Computed values

In7GeCAs7S32 (No. 1), spin-paired calculation | r2SCAN+rVV10 | cell volume per atom: 24.6 Å3/atom
Ga2Ir5Hf (No. 123) | DFT-r2SCAN | cell volume per atom: 14.6 Å3/atom